* CF₃C(O)₂CHC(O)O adsorbed on the Cu (111) facet: rev-vdW-DF2 shortest O-Cu distance (adsorbate O, surface Cu) 1.96 angstrom, shortest C-Cu distance (adsorbate C, surface Cu) 2.20 angstrom, max. O-C bond length (adsorbate) 1.42 angstrom, longest C–C bond in the adsorbed species 1.56 angstrom, d(C–F) in the adsorbate 1.35 angstrom
* single Mo atom adsorbed on Al(111): transition-state theory on r2SCAN+rVV10 (remark: this method missed its lab check on barriers; a lower route may have been missed; functionals disagree on its spin; the prefactor is assumed, and may be tenfold off) site-exchange rate per path with a top-layer atom, 25 °C 67 s⁻¹, site-exchange rate per path with a top-layer atom, 100 °C 9500 s⁻¹, site-exchange rate per path with a top-layer atom, 250 °C 2.7e+06 s⁻¹, site-exchange rate per path with a top-layer atom, 400 °C 6.2e+07 s⁻¹